Relaxed structures from a DFT study of an extra O atom in amorphous TaB2

They can include metastable forms, forms that only their symmetry keeps from distorting, and reference structures, such as a clean host or a free molecule. Many lattices were held, and may come from another functional. Learned potentials proposed many of the starting structures, and made any amorphous part.

A cell of the glass after its guest was taken out (80 B and 40 Ta atoms), relaxed in r2SCAN:
120
Lattice="10.8159 0.0231 0.0195 0.032 10.2956 -0.367 0.0247 -0.3637 10.6289" pbc="T T T"
B 8.04 8.916 -0.151
Ta 10.784 3.062 -0.043
B 3.71 0.072 0.171
Ta 8.647 0.865 0.229
Ta 10.318 8.857 0.247
B 6.466 1.722 0.422
B 2.376 2.935 0.457
B 4.153 6.816 0.537
B 2.525 7.246 0.827
B 4.758 5.303 1.047
B 5.851 6.855 1.023
B 5 0.983 1.083
B 3.326 1.663 1.067
B 9.417 4.904 1.1
B 10.72 0.927 1.197
B 1.501 4.128 1.357
Ta 0.415 6.277 1.396
Ta 7.858 3.41 1.519
B 1.111 10.106 1.474
B 6.395 5.268 1.571
Ta 4.357 8.932 1.603
B 8.226 9.277 1.581
B 2.697 0.133 1.675
Ta 8.197 6.828 1.652
Ta 5.084 3.216 1.907
B 10.585 3.884 1.938
B 9.874 2.175 2.021
B 6.618 8.612 2.1
B 0.651 8.619 2.245
B 9.721 8.35 2.446
Ta 1.615 2.13 2.532
B 2.061 7.585 2.491
B 3.936 1.052 2.648
Ta 3.048 5.247 2.607
Ta 6.728 0.709 2.675
B 0.93 4.367 3.037
B 6.924 4.944 3.181
B 8.748 2.151 3.334
Ta 5.5 6.744 3.261
Ta 10.13 0.262 3.387
B 5.715 9.17 3.472
Ta 9.375 4.804 3.641
B 9.561 7.03 3.586
B 3.115 7.294 3.869
B 5.119 4.467 4.026
B 7.808 6.489 3.96
Ta 7.963 8.787 4.006
B 4.365 0.015 4.051
Ta 1.86 9.327 4.095
B 2.028 3.839 4.257
B 10.384 8.379 4.288
Ta 0.926 6.282 4.367
Ta 6.983 3.06 4.452
Ta 3.951 2.341 4.591
B 8.202 0.946 4.654
B 7.622 5.306 5.15
B 0.808 1.094 5.286
Ta 9.879 2.558 5.443
B 6.777 6.91 5.377
Ta 4.614 8.384 5.364
Ta 3.607 5.609 5.465
B 3.619 0.222 5.589
B 1.57 2.669 5.64
B 2.373 7.573 5.611
Ta 6.097 0.367 5.699
B 1.563 4.527 5.748
B 5.206 3.957 5.76
B 0.594 8.073 5.758
B 8.907 4.557 5.947
Ta 9.982 9.963 5.937
B 10.593 4.929 5.987
Ta 9.249 6.908 6.076
B 7.795 1.821 6.224
B 7.128 8.47 6.155
B 2.469 1.278 6.313
B 6.134 2.523 6.462
B 0.729 3.767 6.963
B 4.874 4.926 7.127
B 3.385 7.39 7.086
Ta 2.027 9.367 7.065
Ta 7.027 4.566 7.174
B 4.915 1.805 7.34
B 9.066 1.78 7.332
B 6.264 9.337 7.314
Ta 3.067 3.443 7.414
B 10.746 8.197 7.455
Ta 1.327 6.192 7.587
B 4.401 8.899 7.649
Ta 5.742 7.014 7.738
Ta 0.463 1.667 7.833
B 5.057 0.258 8.017
B 3.632 5.801 7.97
B 2.645 1.212 8.231
Ta 9.643 4.379 8.211
Ta 8.463 8.756 8.21
B 8.064 6.479 8.251
Ta 7.063 1.307 8.409
B 10.708 9.705 8.362
B 9.291 0.527 8.486
B 1.08 3.889 8.706
B 4.875 4.779 8.753
B 3.633 -0.21 8.997
B 0.972 8.298 8.968
B 9.162 2.181 9.076
B 7.819 3.27 9.121
B 2.052 2.493 9.334
Ta 3.338 7.76 9.391
B 7.086 7.478 9.537
B 0.402 5.324 9.617
Ta 4.358 1.864 9.698
Ta 5.919 9.453 9.677
B 8.697 7.013 9.866
Ta 7.147 5.189 9.992
B 6.454 2.896 10.127
B 1.278 6.878 10.055
Ta 1.602 0.247 10.228
B 5.103 4 10.207
Ta 2.823 4.788 10.153
B 5.491 7.208 10.153
B 9.604 5.628 10.342

A cell of the glass after its guest was taken out (80 B and 40 Ta atoms), relaxed in r2SCAN:
120
Lattice="10.8159 0.0231 0.0195 0.032 10.2956 -0.367 0.0247 -0.3637 10.6289" pbc="T T T"
B 8.037 8.942 -0.164
Ta 10.773 3.047 -0.044
B 3.714 0.067 0.17
Ta 8.613 0.884 0.214
Ta 10.309 8.839 0.234
B 6.411 1.83 0.346
B 2.387 2.932 0.478
B 4.144 6.747 0.46
B 2.537 7.262 0.769
B 5.001 0.997 1.066
B 3.325 1.646 1.064
B 9.435 4.881 1.054
B 5.844 6.892 1.098
B 10.7 0.9 1.168
B 1.503 4.1 1.416
B 4.705 5.434 1.417
Ta 0.45 6.235 1.396
Ta 7.845 3.424 1.492
B 6.351 5.206 1.523
B 1.103 10.078 1.459
Ta 4.331 8.903 1.589
B 8.23 9.233 1.567
B 2.684 0.115 1.656
Ta 8.199 6.741 1.664
B 10.55 3.859 1.928
B 9.836 2.138 1.979
Ta 5.047 3.194 2.005
B 6.587 8.5 2.075
B 0.665 8.577 2.225
B 9.729 8.324 2.429
Ta 1.607 2.078 2.546
B 2.114 7.536 2.471
Ta 6.722 0.678 2.62
B 3.896 1.008 2.668
Ta 3.058 5.044 2.836
B 0.863 4.298 3.067
B 7.126 5.016 3.116
B 8.746 2.143 3.312
Ta 5.503 6.669 3.326
Ta 10.141 0.246 3.373
B 5.715 9.147 3.448
Ta 9.414 4.8 3.639
B 9.581 7.014 3.586
B 3.137 7.216 3.896
B 7.838 6.488 3.964
Ta 7.963 8.764 3.966
Ta 1.905 9.293 4.033
B 4.318 -0.036 4.068
B 4.971 4.351 4.159
B 1.891 3.673 4.303
B 10.395 8.372 4.258
Ta 6.963 3.075 4.421
Ta 0.96 6.25 4.386
B 8.199 0.948 4.612
Ta 3.868 2.309 4.619
B 7.634 5.269 5.095
B 0.808 1.008 5.366
Ta 9.905 2.543 5.411
B 6.797 6.885 5.401
Ta 4.633 8.38 5.36
B 3.581 0.188 5.617
Ta 3.676 5.611 5.613
B 2.387 7.575 5.608
Ta 6.104 0.364 5.666
B 1.55 2.635 5.707
B 0.608 8.072 5.736
B 1.621 4.518 5.789
B 5.157 3.875 5.889
B 8.944 4.547 5.929
Ta 9.957 9.941 5.936
B 10.628 4.938 6.017
Ta 9.252 6.892 6.067
B 7.177 8.489 6.134
B 7.823 1.799 6.184
B 2.51 1.294 6.4
B 6.196 2.515 6.46
B 0.752 3.792 7.005
Ta 2.039 9.407 7.016
Ta 7.054 4.598 7.127
B 3.386 7.439 7.084
B 4.943 1.8 7.294
B 9.078 1.772 7.309
B 6.283 9.356 7.28
B 4.902 4.83 7.423
B 10.764 8.205 7.441
Ta 3.08 3.428 7.504
Ta 1.321 6.225 7.573
B 4.421 8.931 7.642
Ta 5.772 7.049 7.698
Ta 0.461 1.682 7.817
B 5.072 0.272 7.99
B 3.623 5.892 7.989
Ta 9.656 4.41 8.207
B 8.085 6.497 8.239
Ta 8.489 8.764 8.208
B 2.642 1.22 8.254
Ta 7.087 1.312 8.38
B 10.721 9.703 8.355
B 9.309 0.533 8.473
B 1.071 3.881 8.736
B 0.989 8.311 8.946
B 3.645 -0.177 8.984
B 9.165 2.191 9.055
B 7.837 3.305 9.061
B 5.035 4.092 9.158
B 2.02 2.48 9.37
B 4.679 5.778 9.449
Ta 3.321 7.822 9.365
B 7.113 7.511 9.52
B 0.427 5.323 9.638
Ta 5.919 9.461 9.645
Ta 4.365 1.888 9.682
B 6.371 3.027 9.874
Ta 7.123 5.253 9.948
B 8.708 7.019 9.852
B 1.294 6.902 10.063
B 5.541 7.129 10.137
Ta 1.599 0.246 10.214
Ta 2.748 4.782 10.213
B 9.638 5.673 10.346

A cell of the glass after its guest was taken out (80 B and 40 Ta atoms), relaxed in r2SCAN:
120
Lattice="10.8159 0.0231 0.0195 0.032 10.2956 -0.367 0.0247 -0.3637 10.6289" pbc="T T T"
B 8.044 8.926 -0.164
Ta 10.783 3.06 -0.046
B 3.715 0.081 0.169
Ta 8.644 0.863 0.215
Ta 10.319 8.854 0.242
B 6.471 1.732 0.425
B 2.373 2.939 0.463
B 4.17 6.835 0.526
B 2.533 7.25 0.821
B 5.869 6.897 1.035
B 5.004 0.991 1.091
B 3.328 1.67 1.07
B 9.417 4.902 1.054
B 4.75 5.327 1.098
B 10.716 0.923 1.189
B 1.493 4.12 1.366
Ta 0.431 6.264 1.387
Ta 7.875 3.415 1.524
B 1.11 10.103 1.469
B 6.402 5.265 1.569
Ta 4.357 8.945 1.603
B 8.229 9.265 1.575
B 2.693 0.135 1.662
Ta 8.205 6.813 1.661
Ta 5.096 3.222 1.94
B 10.554 3.878 1.931
B 9.861 2.162 2.01
B 6.613 8.572 2.088
B 0.655 8.611 2.237
B 9.725 8.346 2.441
Ta 1.609 2.117 2.535
B 2.072 7.577 2.483
Ta 6.741 0.697 2.663
B 3.922 1.037 2.655
Ta 3.051 5.184 2.658
B 0.903 4.35 3.037
B 7.051 5.001 3.155
B 8.749 2.151 3.339
Ta 5.481 6.702 3.255
Ta 10.13 0.262 3.382
B 5.716 9.156 3.464
Ta 9.396 4.813 3.649
B 9.575 7.03 3.586
B 3.115 7.272 3.871
B 7.818 6.497 3.96
Ta 7.965 8.783 3.994
B 4.35 -0.005 4.058
B 5.021 4.41 4.054
Ta 1.87 9.316 4.08
B 1.982 3.809 4.266
B 10.391 8.381 4.277
Ta 6.969 3.072 4.439
Ta 0.933 6.277 4.364
B 8.195 0.952 4.647
Ta 3.909 2.322 4.602
B 7.605 5.298 5.128
B 0.808 1.081 5.3
Ta 9.883 2.559 5.435
B 6.77 6.907 5.373
Ta 4.618 8.371 5.359
Ta 3.594 5.604 5.486
B 3.603 0.205 5.599
B 2.373 7.572 5.611
Ta 6.091 0.366 5.694
B 1.564 2.662 5.659
B 5.185 3.941 5.773
B 1.554 4.522 5.756
B 0.596 8.075 5.752
B 8.903 4.556 5.942
Ta 9.98 9.96 5.933
B 10.59 4.934 5.995
Ta 9.238 6.906 6.071
B 7.128 8.469 6.147
B 7.794 1.824 6.211
B 2.478 1.28 6.341
B 6.14 2.523 6.456
B 0.723 3.773 6.975
B 4.87 4.921 7.144
B 3.386 7.393 7.089
Ta 2.035 9.373 7.053
Ta 7.025 4.574 7.165
B 4.919 1.815 7.342
B 9.066 1.785 7.323
B 6.261 9.34 7.304
Ta 3.061 3.441 7.429
B 10.746 8.2 7.449
Ta 1.327 6.197 7.589
B 4.404 8.906 7.645
Ta 5.742 7.018 7.736
Ta 0.464 1.667 7.828
B 5.061 0.268 8.017
B 3.631 5.805 7.985
B 2.65 1.218 8.239
Ta 9.639 4.387 8.213
B 8.064 6.483 8.245
Ta 8.462 8.763 8.2
Ta 7.064 1.319 8.402
B 10.708 9.706 8.355
B 9.289 0.532 8.475
B 1.078 3.892 8.713
B 4.88 4.782 8.775
B 3.638 -0.199 8.995
B 0.976 8.304 8.963
B 9.161 2.187 9.067
B 7.812 3.28 9.102
B 2.05 2.497 9.341
Ta 3.342 7.771 9.39
B 7.086 7.486 9.534
B 0.412 5.333 9.617
Ta 4.364 1.881 9.709
Ta 5.922 9.465 9.669
B 8.697 7.023 9.857
Ta 7.166 5.194 9.991
B 6.462 2.906 10.134
B 1.29 6.886 10.053
B 5.496 7.214 10.149
Ta 1.601 0.245 10.221
B 5.117 4.021 10.243
Ta 2.824 4.802 10.168
B 9.622 5.66 10.336

A cell of the glass with one added O atom (80 B, 1 O and 40 Ta atoms), relaxed in r2SCAN:
121
Lattice="10.8159 0.0231 0.0195 0.032 10.2956 -0.367 0.0247 -0.3637 10.6289" pbc="T T T"
Ta 10.766 3.112 -0.092
B 8.007 8.828 -0.096
B 3.669 0.015 0.21
Ta 10.276 8.868 0.228
Ta 8.62 0.858 0.348
B 6.436 1.707 0.42
B 2.382 2.953 0.407
B 4.09 6.765 0.503
B 2.471 7.229 0.783
B 4.757 5.225 0.88
B 5.762 6.762 1.01
B 4.951 0.965 1.115
B 3.279 1.659 1.077
B 9.377 4.862 1.118
B 10.701 0.967 1.162
B 1.517 4.166 1.284
Ta 0.342 6.277 1.335
B 1.044 10.12 1.462
Ta 7.76 3.419 1.571
B 6.338 5.253 1.593
Ta 8.131 6.804 1.609
B 8.178 9.271 1.597
B 2.625 0.149 1.718
Ta 4.214 8.882 1.721
Ta 5.031 3.209 1.867
B 10.615 3.899 1.911
B 9.835 2.235 2.012
B 6.535 8.67 2.112
B 0.577 8.619 2.198
B 1.974 7.588 2.445
B 9.657 8.326 2.424
Ta 1.519 2.19 2.458
Ta 3.047 5.398 2.454
B 3.855 1.08 2.648
Ta 6.707 0.752 2.717
B 0.966 4.461 2.941
B 6.904 4.932 3.224
Ta 9.976 0.239 3.275
B 8.703 2.18 3.339
Ta 5.542 6.824 3.336
B 5.671 9.279 3.509
Ta 9.376 4.762 3.617
B 9.509 7.013 3.559
B 3.082 7.399 3.796
B 5.038 4.551 3.905
B 7.825 6.485 3.928
Ta 7.888 8.76 4.002
Ta 1.767 9.257 4.044
B 4.254 0.087 4.072
B 2.078 4.098 4.137
O 0.642 1.526 4.35
Ta 0.89 6.287 4.335
B 10.308 8.386 4.278
Ta 3.843 2.506 4.469
B 8.21 0.91 4.667
Ta 7.009 3.053 4.671
B 7.586 5.316 5.077
Ta 3.511 5.698 5.366
B 6.778 6.925 5.409
Ta 4.543 8.491 5.36
Ta 9.905 2.506 5.487
B 3.423 0.292 5.554
B 5.084 4.175 5.589
B 2.299 7.61 5.603
Ta 6.037 0.484 5.732
B 0.903 0.904 5.699
B 1.554 4.487 5.705
B 0.52 8.04 5.759
B 8.836 4.46 5.888
B 10.562 4.87 5.938
Ta 9.815 9.949 5.951
Ta 9.188 6.863 6.09
B 5.276 2.654 6.218
B 7.189 8.47 6.193
B 7.986 1.569 6.26
B 2.459 1.325 6.477
B 0.721 3.79 6.936
B 4.782 5.028 7.037
Ta 1.972 9.408 7.02
B 6.745 2.503 7.069
Ta 6.93 4.748 7.078
B 3.324 7.43 7.058
B 9.117 1.775 7.447
Ta 3.097 3.45 7.351
B 10.717 8.193 7.43
B 6.283 9.305 7.358
Ta 1.265 6.179 7.505
B 5.178 1.826 7.589
B 4.334 8.893 7.645
Ta 0.494 1.673 7.822
Ta 5.694 7.068 7.756
B 3.557 5.86 7.925
B 5.047 0.204 8.026
B 2.685 1.227 8.225
Ta 9.587 4.352 8.156
B 8.012 6.468 8.259
Ta 8.497 8.714 8.28
B 10.714 9.685 8.365
B 9.388 0.531 8.619
Ta 7.135 1.01 8.607
B 7.572 3.194 8.677
B 1.038 3.899 8.65
B 4.838 4.83 8.658
B 3.607 -0.233 9.018
B 0.939 8.301 8.953
B 9.064 2.225 9.145
B 2.065 2.516 9.315
Ta 3.281 7.761 9.377
B 0.346 5.312 9.575
B 7.049 7.41 9.571
Ta 4.35 1.798 9.739
Ta 5.877 9.374 9.776
Ta 7.062 5.087 9.944
B 8.66 6.927 9.883
Ta 2.781 4.766 10.038
B 1.209 6.874 10.012
B 6.473 2.853 10.075
B 5.051 3.931 10.076
B 5.437 7.12 10.126
Ta 1.606 0.282 10.234
B 9.517 5.476 10.308

A cell of the glass (80 B and 40 Ta atoms), relaxed in r2SCAN:
120
Lattice="10.589 0.1449 0.1416 0.145 10.8994 -0.1532 0.1434 -0.1547 10.4245" pbc="T T T"
B 1.073 8.533 -0.075
B 6.918 3.536 0.126
B 2.114 4.227 0.114
B 9.939 8.703 0.128
B 8.301 4.361 0.405
B 0.482 4.543 0.429
Ta 4.368 5.114 0.472
Ta 5.202 9.943 0.514
B 5.619 7.348 0.607
Ta 8.552 1.736 0.745
Ta 0.87 2.212 0.66
B 3.2 2.861 0.662
B 9.107 10.252 0.666
Ta 3.149 7.85 0.916
B 4.593 1.544 0.95
B 8.547 6.067 1.008
B 10.276 6.178 1.024
Ta 7.779 8.396 1.009
B 7.434 10.729 1.034
B 1.453 0.081 1.057
B 0.518 7.544 1.139
B 3.059 10.15 1.286
B 10.342 0.269 1.564
B 7.376 3.4 2.024
B 4.366 3.035 2.06
B 5.576 8.213 2.05
Ta 6.677 6.053 2.341
Ta 9.613 4.182 2.366
B 3.169 6.125 2.417
B 6.574 9.84 2.415
Ta 2.244 4.097 2.529
Ta 1.218 9.342 2.514
Ta 2.953 1.213 2.564
B 10.002 1.664 2.62
Ta 6.115 1.321 2.705
B 5.852 3.762 2.711
B 4.487 4.955 2.784
B 0.822 2.309 3.047
Ta 9.527 7.333 2.991
B 8.382 2.119 3.077
Ta 8.938 10.554 3.089
B 2.643 7.568 3.167
B 7.481 8.422 3.306
Ta 4.09 9.508 3.299
B 1.718 6.172 3.598
B 5.69 7.881 3.688
B 0.165 5.406 3.872
B 5.679 4.962 4.048
B 0.544 3.675 4.067
B 8.868 5.545 4.248
B 2.277 10.551 4.298
B 1.895 2.616 4.418
Ta 4.354 3.026 4.444
B 10.291 8.992 4.406
B 0.499 10.45 4.405
B 4.33 0.616 4.453
B 7.73 1.234 4.527
Ta 7.42 3.654 4.553
Ta 3.877 6.199 4.643
B 8.594 8.736 4.733
Ta 6.512 9.991 4.784
Ta 9.893 2.037 5.042
Ta 7.054 6.781 5.056
B 9.826 4.428 5.181
Ta 1.811 8.34 5.225
B 5.003 8.259 5.196
B 6.255 1.631 5.254
Ta 1.684 4.748 5.771
B 5.605 4.878 5.789
B 1.378 0.022 5.942
Ta 9.811 6.92 5.996
B 4.845 1.105 6.057
B 3.917 4.197 6.245
B 7.741 2.179 6.274
Ta 3.799 10.099 6.334
B 3.954 7.738 6.404
B 7.948 8.712 6.369
Ta 9.801 10.17 6.39
B 2.712 6.692 6.526
Ta 2.683 2.005 6.674
B 9.811 4.432 6.944
B 8.927 1.303 7.043
B 6.634 5.664 7.074
B 1.416 9.685 7.097
Ta 5.669 2.978 7.157
B 1.2 6.863 7.151
Ta 6.893 0.206 7.321
B 7.904 6.96 7.281
B 0.427 8.407 7.427
B 8.321 5.231 7.513
B 0.189 5.559 7.548
Ta 5.905 8.24 7.459
B 1.628 0.302 7.647
B 3.116 3.949 7.687
Ta 4.448 5.797 7.716
B 4.649 0.97 7.809
B 9.255 6.45 8.395
Ta 2.749 8.306 8.401
B 5.068 10.32 8.446
Ta 8.342 3.096 8.513
Ta 0.947 3.652 8.517
Ta 8.677 8.716 8.61
B 8.952 0.787 8.679
B 1.267 1.49 8.71
B 6.614 9.768 9.023
B 2.891 4.801 9.129
B 10.199 1.936 9.348
Ta 0.436 10.378 9.293
B 5.899 3.58 9.405
Ta 7.173 5.892 9.445
Ta 1.043 6.291 9.477
B 3.328 6.393 9.536
B 4.872 7.263 9.52
B 6.527 8.152 9.665
Ta 3.214 0.638 9.755
Ta 6.312 1.169 9.787
B 4.64 2.618 10.011
B 9.342 6.857 10.101
B 9.91 3.471 10.324
B 2.406 9.561 10.292

A cell of the glass with one added O atom (80 B, 1 O and 40 Ta atoms), relaxed in r2SCAN:
121
Lattice="10.589 0.1449 0.1416 0.145 10.8994 -0.1532 0.1434 -0.1547 10.4245" pbc="T T T"
B 2.286 9.737 -0.089
B 1.096 8.546 -0.03
B 6.991 3.149 0.108
B 2.165 4.147 0.166
B 9.96 8.691 0.186
B 8.175 4.328 0.39
B 0.478 4.523 0.418
Ta 5.151 9.879 0.475
Ta 4.159 5.26 0.612
B 5.593 7.395 0.618
Ta 8.564 1.65 0.712
Ta 0.875 2.218 0.688
B 9.101 10.236 0.652
B 3.21 2.843 0.792
B 4.491 1.579 0.988
B 8.529 6.051 0.983
B 10.284 6.161 1.023
Ta 3.123 7.864 1.004
Ta 7.765 8.399 1.019
B 7.402 10.709 1.021
B 1.448 0.08 1.083
B 0.546 7.528 1.173
B 3.051 10.179 1.34
B 10.351 0.24 1.577
B 7.349 3.434 1.916
B 4.352 3.079 2.051
B 5.578 8.237 2.076
Ta 9.595 4.152 2.341
Ta 6.677 6.095 2.349
B 6.553 9.856 2.396
B 3.112 6.16 2.507
Ta 1.196 9.333 2.545
Ta 2.926 1.211 2.642
Ta 6.09 1.358 2.641
B 9.998 1.641 2.614
Ta 2.191 4.125 2.615
B 5.844 3.794 2.682
B 4.451 4.955 2.836
B 8.373 2.097 3.03
Ta 9.504 7.337 2.976
B 0.794 2.31 3.066
Ta 8.923 10.531 3.071
B 2.624 7.585 3.256
B 7.461 8.432 3.309
Ta 4.089 9.536 3.329
B 1.709 6.182 3.729
B 5.675 7.891 3.71
B 0.148 5.379 3.868
B 5.687 4.981 4.042
B 0.504 3.646 4.094
B 8.869 5.532 4.24
B 2.233 10.526 4.3
B 4.503 0.66 4.423
B 10.287 8.979 4.415
B 0.482 10.444 4.417
B 7.712 1.226 4.467
B 1.882 2.609 4.468
Ta 4.321 3.067 4.457
Ta 7.407 3.627 4.506
Ta 3.884 6.182 4.724
B 8.593 8.724 4.736
Ta 6.513 9.999 4.794
Ta 9.865 2 5.001
Ta 7.064 6.785 5.047
B 6.188 1.585 5.106
B 9.805 4.42 5.197
B 4.992 8.265 5.217
Ta 1.803 8.308 5.268
Ta 1.641 4.711 5.777
B 5.628 4.914 5.782
B 1.388 0.024 5.951
Ta 9.842 6.943 5.965
B 4.867 1.1 6.054
B 7.793 2.155 6.208
B 3.935 4.246 6.31
Ta 3.79 10.125 6.323
B 3.949 7.756 6.43
B 7.971 8.681 6.384
Ta 9.831 10.153 6.411
B 2.75 6.658 6.603
Ta 2.687 2.06 6.777
B 8.945 1.293 7.023
Ta 5.788 2.964 7.04
B 9.827 4.45 6.954
B 6.7 5.632 7.059
B 1.428 9.693 7.12
B 1.219 6.866 7.154
Ta 6.931 0.194 7.33
B 7.944 6.998 7.263
B 8.366 5.247 7.538
B 0.204 5.572 7.542
Ta 5.906 8.285 7.463
B 0.456 8.406 7.49
B 1.629 0.317 7.652
B 4.695 0.982 7.812
Ta 4.558 5.83 7.792
B 3.43 3.822 7.942
B 9.293 6.473 8.402
Ta 2.793 8.34 8.424
B 5.046 10.297 8.414
Ta 8.387 3.093 8.507
B 8.997 0.78 8.645
Ta 0.944 3.69 8.556
Ta 8.717 8.751 8.615
B 1.257 1.512 8.707
B 4.352 2.438 8.702
B 6.627 9.796 9.01
B 2.876 4.843 9.191
B 6.021 3.357 9.319
Ta 0.454 10.37 9.294
B 10.212 1.938 9.37
Ta 7.25 6.099 9.395
O 5.642 4.725 9.503
Ta 1.013 6.342 9.46
B 3.307 6.456 9.54
B 4.804 7.418 9.556
Ta 3.208 0.681 9.741
B 6.548 8.224 9.66
Ta 6.175 1.137 9.775
B 9.361 6.87 10.117
B 9.883 3.476 10.334

A cell of the glass after its guest was taken out (80 B and 40 Ta atoms), relaxed in r2SCAN:
120
Lattice="10.589 0.1449 0.1416 0.145 10.8994 -0.1532 0.1434 -0.1547 10.4245" pbc="T T T"
B 2.273 9.726 -0.095
B 1.077 8.551 -0.048
B 6.792 3.512 0.054
B 9.934 8.692 0.15
B 2.184 4.13 0.155
B 8.212 4.311 0.429
B 0.506 4.54 0.437
Ta 4.329 5.18 0.509
Ta 5.155 9.931 0.507
B 5.607 7.357 0.616
Ta 8.536 1.731 0.735
Ta 0.872 2.212 0.69
B 9.095 10.258 0.652
B 3.238 2.826 0.762
B 4.526 1.578 0.982
B 8.535 6.053 1.005
B 10.282 6.169 1.018
Ta 3.135 7.853 0.951
Ta 7.761 8.401 1.003
B 7.409 10.73 1.015
B 1.453 0.084 1.083
B 0.517 7.54 1.151
B 3.045 10.154 1.34
B 10.337 0.261 1.569
B 7.367 3.421 2.006
B 4.365 3.059 2.053
B 5.585 8.231 2.062
Ta 6.667 6.05 2.327
Ta 9.605 4.181 2.359
B 3.156 6.126 2.441
B 6.565 9.858 2.394
Ta 1.205 9.332 2.534
Ta 2.952 1.187 2.643
Ta 6.101 1.368 2.639
B 10.006 1.649 2.625
Ta 2.217 4.099 2.58
B 5.852 3.774 2.72
B 4.472 4.939 2.802
Ta 9.504 7.332 2.982
B 8.39 2.108 3.062
B 0.82 2.294 3.077
Ta 8.913 10.531 3.07
B 2.641 7.566 3.199
B 7.47 8.429 3.301
Ta 4.096 9.52 3.328
B 1.726 6.165 3.65
B 5.687 7.897 3.697
B 0.172 5.385 3.886
B 5.688 4.979 4.046
B 0.542 3.644 4.097
B 8.882 5.541 4.245
B 2.25 10.531 4.301
B 4.473 0.642 4.442
B 10.285 8.985 4.414
B 0.496 10.438 4.427
B 7.733 1.231 4.478
B 1.909 2.596 4.469
Ta 4.349 3.034 4.479
Ta 7.427 3.646 4.523
Ta 3.888 6.204 4.67
B 8.592 8.74 4.737
Ta 6.522 10.013 4.782
Ta 9.882 2.01 5.032
Ta 7.065 6.81 5.039
B 6.252 1.606 5.186
B 9.82 4.412 5.18
Ta 1.814 8.321 5.233
B 5.019 8.265 5.219
Ta 1.693 4.731 5.766
B 5.617 4.928 5.777
B 1.398 0.019 5.961
Ta 9.825 6.916 5.97
B 4.887 1.118 6.072
B 7.794 2.156 6.233
B 3.94 4.24 6.282
Ta 3.811 10.136 6.348
B 3.958 7.754 6.417
B 7.96 8.712 6.373
Ta 9.832 10.146 6.428
B 2.738 6.688 6.551
Ta 2.779 2.053 6.883
B 9.811 4.425 6.943
B 8.946 1.283 7.043
Ta 5.829 3.032 7.069
B 6.644 5.666 7.053
B 1.213 6.854 7.124
B 1.427 9.684 7.119
Ta 6.932 0.193 7.346
B 7.915 6.926 7.265
B 8.31 5.188 7.525
B 0.193 5.556 7.513
Ta 5.92 8.259 7.461
B 0.461 8.389 7.476
B 1.657 0.302 7.674
B 4.74 1.015 7.849
B 3.21 3.958 7.809
Ta 4.477 5.83 7.761
B 9.251 6.413 8.389
Ta 2.774 8.336 8.424
Ta 8.383 3.082 8.52
B 5.09 10.308 8.461
Ta 0.92 3.685 8.569
Ta 8.696 8.664 8.616
B 8.98 0.795 8.683
B 1.266 1.502 8.727
B 4.381 2.482 8.787
B 6.647 9.768 9.053
B 2.85 4.858 9.189
Ta 0.444 10.383 9.309
B 10.21 1.938 9.375
B 5.697 3.542 9.383
Ta 7.149 5.876 9.42
Ta 0.975 6.37 9.429
B 4.862 7.282 9.545
B 3.292 6.433 9.553
Ta 3.232 0.667 9.749
B 6.527 8.144 9.663
Ta 6.236 1.207 9.757
B 9.322 6.832 10.112
B 9.889 3.472 10.347
